First-principles data

According to B3LYP-D4/C-PCM with no outer waters, [Ga(C5H5N)(H2O)5]3+ in water (octahedral, singlet, ligand bound by 1 ring N; ligand, in any protonation state: pyridine) has a bond length from Ga to the ligand's ring N of 2.017 Å, a shortest bond length from Ga to water of 2.013 Å and a longest bond length from Ga to water of 2.030 Å.